Simulation summary

* (11-20)-oriented rhombohedral Sc2AsSe surface (R-3m), 3.8 Å slab: HSE06 hybrid DFT work function 3.23 eV
* monoclinic beryllium diphosphide (BeP2) (C2/c), (001) facet, 3.7 Å slab: WC work function 4.13 eV
* In2BiTe (Cmcm), (010) surface, 8.9 Å film: HSE06 hybrid DFT work function 4.71 eV
* (001)-oriented tetragonal ScNbGe surface (I4/mmm), 7.4 Å slab: HSE06 hybrid DFT work function 2.86 eV